Simulation summary

With DFT-LDA, we obtain for TiVGe (space group P4/nmm) an electronic density of states near the Fermi level (within about 0.2 eV) of 0.564 states/eV per atom.